With HSE06 ΔSCF on r2SCAN+rVV10 geometries, we obtain for a surface Ge atom (bonded to H and 2 Ge, and to F of the adsorbate; 1.4 Å below the adsorbate-free surface's top heavy atom) beside reacted XeF2 (split into Xe (with no bond to the surface), F (on Ge) and F (on Si)) on dimer-reconstructed Si$_{0.5}$Ge$_{0.5}$(100) bearing OH on Si and H on Ge in all dimers, in an alternating left-right pattern along the row (surface coverage 0.82 nm⁻²) (remark: its lab check passed, but had no case like this; one random arrangement of the alloy; a 3p hole stands in for the 3d one; other products may be lower) an E$_B$(Ge 3d5/2) (adsorbate-free surface E$_{vac}$ = 0, calibrated to one experimental line) of 34.58 eV and a binding energy offset of the germanium 3d5/2 photoemission peak from the substrate's own peak of 1.16 eV. With PBEsol ΔSCF on r2SCAN+rVV10 geometries, we obtain for a surface Ge atom (bonded to 3 Ge, and to Hf of the adsorbate; 0.5 Å below the adsorbate-free surface's top heavy atom) beside intact adsorbed HfI4 on p(2×2) asymmetric-dimer reconstruction of clean Ge(100) (surface coverage 0.78 nm⁻²) (remark: its lab check passed, but had no case like this; a 3p hole stands in for the 3d one) an E$_B$(Ge 3d5/2) (adsorbate-free surface E$_{vac}$ = 0, calibrated to one experimental line) of 33.57 eV and a binding energy offset of the germanium 3d5/2 photoemission peak from the substrate's own peak of -0.25 eV.